ordered Mg1.5Zn0.5Si (Pn-3m)
functional: r²SCAN
calculated Eg: 0.00 eV